Simulation summary

Q: What does r²SCAN give for C3Eu4I3LiN6(10-10) (P6_3/mmc) (terminated by Eu over EuN4 and, on the other side, terminated by I over 2 Eu)?
A: The averaged surface energy E_surf is 0.59 J/m2 and the mean tensile surface stress averaged over in-plane directions is -0.2 N/m.